model 2 of the a-SiO2/a-InGaZnO4 interface with a nearby oxygen vacancy, 2.3 Å into the a-InGaZnO4 from interface 1 by HSE06 (remark: one site in one model; shallow levels aren't counted; the defect moves or rebonds away from this site; a lower structure may be missing) → equilibrium charge state over the entire bandgap of amorphous InGaZnO4 2 e
In on Al's site near the interface of amorphous Al2O3 on amorphous InGaZnO4, 0.8 Å into the amorphous Al2O3 from interface 1, at a site bonded to 4 O by r²SCAN (remark: one site in one model; shallow levels aren't counted) → equilibrium charge state over the entire bandgap of amorphous InGaZnO4 0.00 e